Calculated properties

1. full-Heusler Co2FeSi, Zn replacing Fe (Zn_{Fe}), on 1 of 8 sublattice sites: r2SCAN density of states within about 0.4 eV of the Fermi level 0.188 states/eV per atom, spin polarisation near the Fermi level 57.72 %, net spin moment of the cell 42 μB, largest spin moment on one atom 3.080 μB
2. BaMg7Al5 (Cm, No. 8), neutral Mg vacancy (V_{Mg}) (next to 6 Al, 1 Ba and 7 Mg), supercell size: 26 atoms: r2SCAN density of states within about 0.4 eV of the Fermi level 0.401 states/eV per atom
3. YCu7O12 (Im-3, No. 204), neutral O vacancy (V_{O}), supercell size: 40 atoms: HSE12 (remark: doubtful: the cells may be in different spin or electronic states, so their differences needn't come from the stated change) density of states within about 0.4 eV of the Fermi level 0.150 states/eV per atom
4. VTaC2 (P3, No. 143): HSE12s+SOC density of states within about 0.4 eV of the Fermi level 0.355 states/eV per atom
5. Mg2RuSn (P6_3/mmc, No. 194), neutral Sn-on-Mg antisite defect (Sn_{Mg}), supercell size: 32 atoms: HSE06 (remark: doubtful: the average over energy may be far from the value at the Fermi level itself, and can even change the other way) density of states within about 0.4 eV of the Fermi level 0.477 states/eV per atom
6. L12-ordered CoPt3: HSE06 density of states within about 0.4 eV of the Fermi level 0.559 states/eV per atom, spin polarisation near the Fermi level -2.37 %, largest spin moment on one atom 2.485 μB; vs lab value: ordered moment = 1.64 μB (L1_2 ordered, for Co, bulk, chemically ordered, polarized neutron scattering)
7. Fe3Ir (P4/mmm), neutral H interstitial, 32-atom cell: PBEsol density of states within about 0.4 eV of the Fermi level 0.822 states/eV per atom, spin polarisation near the Fermi level -10.12 %, net spin moment of the cell 69.54 μB, largest spin moment on one atom 2.745 μB
8. Pt2CuAl2 (P4/mbm, No. 127): r²SCAN+rVV10 density of states within about 0.4 eV of the Fermi level 0.224 states/eV per atom
9. L12 TiPd3, Sb replacing Ti (Sb_{Ti}), on 1 of 8 sublattice sites: r2SCAN (remark: doubtful: the average over energy may be far from the value at the Fermi level itself, and can even change the other way) density of states within about 0.4 eV of the Fermi level 0.461 states/eV per atom
10. Yb3Pd4 (R-3, No. 148), Ca replacing Yb (Ca_{Yb}), on 1 of 12 sublattice sites: HSE06 density of states within about 0.4 eV of the Fermi level 0.595 states/eV per atom
11. SrPdGe3 (I4mm, No. 107): LDA density of states within about 0.4 eV of the Fermi level 0.336 states/eV per atom
12. V4W5 (I4/mmm, No. 139), Ti replacing vanadium (Ti_{V}), 8.33% Ti doping: PBEsol (remark: doubtful) density of states within about 0.4 eV of the Fermi level 0.849 states/eV per atom
13. Ta2CrFe3 (R-3m, No. 166), neutral Cr vacancy (V_{Cr}), supercell size: 24 atoms: HSE06 density of states within about 0.4 eV of the Fermi level 0.431 states/eV per atom, spin polarisation near the Fermi level 21.28 %, net spin moment of the cell 31.55 μB, largest spin moment on one atom 2.976 μB
14. ordered NbWS2.5Se1.5 (P1, No. 1), Sb replacing Se (Sb_{Se}) (site 3 of 3), on 1 of 6 sublattice sites: r²SCAN+rVV10 density of states within about 0.4 eV of the Fermi level 0.539 states/eV per atom
15. Pd5HgP (P4/mmm, No. 123), Zn replacing Hg (Zn_{Hg}), on 1 of 4 sublattice sites: HSE06 density of states within about 0.4 eV of the Fermi level 0.278 states/eV per atom
16. Ru3CuAl6 (Amm2), neutral Al vacancy (site 3 of 6), 30-atom cell: HSE06 density of states within about 0.4 eV of the Fermi level 0.272 states/eV per atom
17. Ag2HgGeS2Te2 (Fmm2, No. 42), neutral Hg vacancy (V_{Hg}), supercell size: 32 atoms: PBEsol density of states within about 0.4 eV of the Fermi level 0.290 states/eV per atom
18. MgCu2Zn10 (P-1, No. 2), neutral Cu vacancy (V_{Cu}), supercell size: 26 atoms: PBEsol density of states within about 0.4 eV of the Fermi level 0.302 states/eV per atom
19. ordered LaCuGe0.5Sn0.5 (P-6m2, No. 187), Sb replacing Ge (Sb_{Ge}), on 1 of 4 sublattice sites: r²SCAN+SOC density of states within about 0.4 eV of the Fermi level 0.553 states/eV per atom
20. Co3Ag2PdSb6 (R-3, No. 148): HSE12 (remark: doubtful: the run may have ended in a false, metastable or unconverged electronic or spin state) density of states within about 0.4 eV of the Fermi level 0.334 states/eV per atom, energy of mixing from CoPdSb2 and CoAgSb2 in the P-3m1 structure 3.205 meV/atom
21. ordered HfSnS2.5Te1.5 (Cm, No. 8): HSE12s density of states within about 0.4 eV of the Fermi level 0.139 states/eV per atom
22. L12 PdCu3 (Pm-3m), Ir substituting for Cu, 1 in 24: r2SCAN density of states within about 0.4 eV of the Fermi level 0.406 states/eV per atom
23. Au2Cu3Zn3 (Pmmm): r2SCAN density of states within about 0.4 eV of the Fermi level 0.262 states/eV per atom
24. Ti2IrRhNi2Al2 (P-4m2), Nb substituting for Ti, 1 in 8: BEEF-vdW density of states within about 0.4 eV of the Fermi level 0.854 states/eV per atom